DFT results

| Crystal | Symmetry | System | Functional | Remark | Result |
|---|---|---|---|---|---|
| rhombohedral AlF3 | - | interstitial Cu atom (Cu_i) | G₀W₀@r2SCAN + r2SCAN relaxation energies | a lower state may be missing; less sure for a partly filled d or f shell; an unsure finite-size correction; the host's gap may be too narrow; not converged with the cell's size; not checked against measurements | ε(2+/+) − Ev 5.40 eV |
| InGaZnO4 quenched into the amorphous state at 270 K ps⁻¹ | - | O atom (of a hydroxyl; neighbours Zn at 2.15 Å (which has 3 O), In at 2.18 Å (6 O), In at 2.37 Å (5 O); H at 0.977 Å; 0.98 Å from the defect) at interstitial H (charge -1; as a hydroxyl; nearest metals Ga at 2.4 Å, In at 2.5 Å, Zn at 2.5 Å, In at 2.8 Å and In at 2.8 Å) | r2SCAN ΔSCF | a learned potential made the glass; metals trap two of the electrons, and in HSE06 such forms are almost never as stable as charge +1; includes a lasting rearrangement of the glass; without the cell's charged background, about 0.2 eV higher per unit of positive charge | O 1s core-level binding energy shift relative to the O average in the defect-free film 0.96 eV |
| ZrC | Fm-3m, No. 225 | C-site Ru (Ru_C), rich limits set by the pure elements or spontaneous vacancies, ignoring other compounds | PBEsol on r2SCAN geometries | not checked against measurements | solution energy of Ru under Zr-rich conditions, relative to bulk Ru 5.36 eV; solution energy of Ru under C-rich conditions, relative to bulk Ru 6.33 eV |
| zinc-blende GeSi | - | Ge-site Ta (Ta_Ge), ordered model, charge -1, 2 unpaired electrons, no free-carrier scattering, 1e20 defects/cm³ | r2SCAN + T-matrix and Boltzmann transport | this method missed its lab check on dopants that give free carriers; leaves out scattering by the defect's spin or reorientation; the real, disordered material conducts heat much less well | lattice thermal conductivity (T = 300 K, boundary mean free path Λb = 20 nm) 7.13 W/m·K; lattice thermal conductivity (T = 300 K, boundary mean free path Λb = 100 nm) 13.5 W/m·K; lattice thermal conductivity (T = 300 K, boundary mean free path Λb = 1000 nm) 22.1 W/m·K |
| atomic O adsorbed on aminated monoclinic HfO2(001), with 3.8 bridging NH2 and 3.8 bridging OH per nm² | - | coverage 0.95 per nm² | r2SCAN+rVV10 | the surface is metastable, as it has a lower form; at best metastable, as a reacted form is lower in r2SCAN+rVV10; a bond of the surface opens | shortest O-Hf bond length between adsorbate and surface 2.07 Å; shortest O-N bond length between adsorbate and surface 1.43 Å |
| reaction [WOF3(OH)(H2O)](aq) ⇌ [WO2F3(H2O)]⁻(aq) + H⁺(aq) | - | - | PBE0-D3(BJ)/SMD//B3LYP-D4 with no outer waters and a literature proton hydration energy | the same calculation in ωB97M-V/SMD missed its lab check; the method's mean absolute error on like measurements is 4.1 log units | acid dissociation exponent at 25 °C -2.6 |
| Si DB with three O nearest neighbours near the interface of SiO2/4H-SiC, polar faces | - | 4.6 Å into the amorphous SiO2 from interface 1, the Si face, (0001), of 4H-SiC against SiO2, total charge +1, reaction: Si-H + H on an anion → bare Si + H2 | HSE06 + transition-state theory with a kT/h prefactor | one path at one site in one model; the bonds that change differ from those named; this method missed its lab check | log₁₀ of the forward reaction rate (s⁻¹) including zero-point energy at 125 °C -0.5; log₁₀ of the forward reaction rate (s⁻¹) including zero-point energy at 400 °C 5.2; zero-point-corrected log10 of the reverse reaction rate in s⁻¹ at 125 °C 2.6; zero-point-corrected log10 of the reverse reaction rate in s⁻¹ at 400 °C 7.0 |
| second intermediate in the aqueous cleavage of the Ge-H bond of Ge(GeH3)(OH)2-H (a cluster model of germanium) by F⁻ | - | 3 further explicit waters, etchant at 1 mol/L, associative path; at this point: with the bond broken and a new group on the center | B3LYP-D4/C-PCM | - | Ge–H_LG distance (LG: leaving group) 3.523 Å; new Ge–F bond length 1.803 Å; angle between the newly formed bond and the leaving-group bond 132 degrees |
| Ca-doped monoclinic HfO2 (P21/c) with Ca on 3.12% of cation sites and charge-compensating vacancies on 1.56% of O sites | - | clamped to the polar phase's (001) plane at 0% biaxial strain, in its own lowest orientation, one quasi-random Hf31CaO63 cell | r2SCAN+rVV10 | - | average Z*_Born(Ca) 2.55 e; average Z*_Born(Hf) 5.10 e; average Z*_Born(O) -2.55 e |
| Ca-doped monoclinic ZrO2 (P21/c) with Ca on 3.12% of cation sites and charge-compensating vacancies on 1.56% of O sites | - | clamped to the polar phase's (001) plane at +3% biaxial strain, in its own lowest orientation, one quasi-random Zr31CaO63 cell | r2SCAN+rVV10 | - | ECN(Ca) 5.9; average bond length of Ca 2.285 Å; ECN(Zr) 6.6; average bond length of Zr 2.143 Å; ECN(O) 3.4; average bond length of O 2.148 Å |
| Al(N(CH3)2)2 on the Al/Co-terminated CoAl(110) surface | - | - | optB88-vdW//rev-vdW-DF2 | the same calculation in rev-vdW-DF2 missed its lab check | energy of formation from Al(s), CH4(g), NH3(g) and H2(g) 0.85 eV |
| pair of neutral In and Lu atoms in vacuum | - | lowest electronic state found, relative to the separate atoms | scalar-relativistic ωB97M-V | not checked against measurements | interaction energy at a separation of 0.4 Å 7787.3 eV; interaction energy at a separation of 0.45 Å 5368.3 eV; interaction energy at a separation of 0.5 Å 3783.4 eV; interaction energy at a separation of 0.6 Å 2033.8 eV; interaction energy at a separation of 0.7 Å 1161.7 eV; interaction energy at a separation of 0.8 Å 680.4 eV |
| cyclo[C(CH(CH3)2)CH2CH2C(CH3)CHCH]* → cyclo[C(CH(CH3)2)CHCH2C(CH3)CHCH]* + H* on Ru(10-11) | - | - | r2SCAN+rVV10//rev-vdW-DF2 | the same calculation in rev-vdW-DF2 missed its lab check; the top lies below the separated reactants or products | activation energy (Ea) relative to the adsorbed reactant state -0.03 eV; transition-state level on the energy profile, with the gas-phase reactant as zero -3.44 eV |
| the gas-phase dissociative ionization e⁻ + ZrClI → ZrI + Cl⁺ + 2 e⁻ | - | - | ωB97M-V//ωB97X-D3(BJ) | not checked against measurements; a ground state's spin is unsure | thermochemical reaction threshold ΔE(0 K) 18.32 eV |
| gas-phase ion-pair formation e⁻ + SnMe3(NSi2H6) → SnMe3⁺ + NSi2H6⁻ + e⁻ | - | - | PBE0-D3(BJ)//ωB97X-D3(BJ) | not checked against measurements | thermochemical reaction threshold ΔE(0 K) 7.08 eV |
| the aqueous conversion of [Zr(C2H4NO2)(OH)3(H2O)] (distorted octahedral, singlet, ligand bound by 1 O on N and 1 carbonyl O, protonated at amide N) to [Zr(C2H4NO2)(OH)3] (trigonal bipyramidal, singlet, ligand bound by 1 O on N and 1 carbonyl O, protonated at amide N) | - | balanced by liquid water; ligand, in any protonation state: acetohydroxamate | ωB97M-V/SMD//B3LYP-D4 with no outer waters | not checked against measurements | change in standard Gibbs free energy at 25 °C 15.9 kJ mol⁻¹ |
| Si dangling bond back-bonded to two Si and one O near the HfO2/Si(001) interface | - | 0.6 Å into the Si from interface 2, the lower (001) face of Si against HfO2 | HSE | one site in one model; this method failed its lab check | trap energy ET − EV for the +1/0 transition, referenced to the Si valence band 0.32 eV; separation of the Si conduction-band bottom from the +1/0 charge-state transition level, E_CBM − ε 0.81 eV; thermodynamic charge-state transition energy (+1/0) measured from the valence band top of amorphous HfO2 3.18 eV; trap level (+1/0) below EC of a-HfO2 2.37 eV; trap energy ET − EV for the 0/-1 transition, referenced to the Si valence band 1.00 eV; separation of the Si conduction-band bottom from the 0/-1 charge-state transition level, E_CBM − ε 0.13 eV |
| pair of neutral Zr and Au atoms in vacuum | - | lowest electronic state found, relative to the separate atoms | scalar-relativistic ωB97M-V | not checked against measurements | interaction energy at a separation of 0.35 Å 10626.7 eV; interaction energy at a separation of 0.4 Å 7313.6 eV; interaction energy at a separation of 0.45 Å 5117.1 eV; interaction energy at a separation of 0.5 Å 3631.1 eV; interaction energy at a separation of 0.6 Å 1969.0 eV; interaction energy at a separation of 0.7 Å 1146.0 eV |
| Si(100)-(2×1) with the dangling bond of every dimer atom saturated by one H | - | O atom (in O3Ru; bonded to Ru, and to 2 Si of the surface; one of 2 alike) of reacted RuO4 (split into O2Ru (on Si) and 2 × O (on Si)), coverage 0.85 per nm² | r2SCAN+rVV10 | other products may be lower | bond distance R(O–Ru) 2.32 Å; shortest O–Si_surf bond distance 1.69 Å; O-Si bond length to surface (max) 1.72 Å; height above the topmost non-hydrogen atom of the adsorbate-free surface -1.2 Å |
| CH4 on clean Al(111) | - | coverage 0.91 per nm², intact | r2SCAN+rVV10 | some Bader basins are ill defined | net Bader charge of the adsorbate -0.02 e |
| Lu4C7 | P21/c | r2SCAN structure, axes a < c < b | LAK | its Fermi surface is small, so slight doping could change this greatly; it has a gap, or nearly one, in some functional, so may be no metal | ρλ product (constant mean free path, from the direction-averaged conductivity) 626 ×10⁻¹⁶ Ω m² |
| α-quartz SiO2 | P3221 | vacancy of Si next to interstitial H, charge 0, spin 1/2, about C1 symmetry | DD-PBE0 on HSE06 geometries | - | total spin population on the H atoms 0.00 electrons; total spin population on the O atoms 1.00 electrons; total spin population on the Si atoms 0.00 electrons |
| non-crystalline Ga-Zn oxide of metal composition Ga:Zn = 1:1 | - | Zn atom (bonded to 4 O; 2.68 Å from the defect) at an O vacancy holding two H (charge +2; as one H on metal and a hydroxyl; the missing O was bonded to 2 Ga and 1 Zn; nearest metals Ga at 1.7 Å, Ga at 2.1 Å, Zn at 2.2 Å, Zn at 3.3 Å and Zn at 3.5 Å) | LAK on r2SCAN geometries | such values missed their lab check; a learned potential made the glass | ⁶⁷Zn quadrupole coupling C_Q (eQV_zz/h) -23.8 MHz |
| GaAl7N8 | Cm | W on Ga's site, an ordered alloy, in the growth that favours it most, with chemical potentials relative to the elements of 0 eV for W and -0.27 eV for Ga | r2SCAN with HSE06 band edges | an unsure finite-size correction; not checked against measurements | formation energy (charge +3, Fermi level at VBM) -3.59 eV; formation energy (charge -3, Fermi level at VBM) 19.84 eV |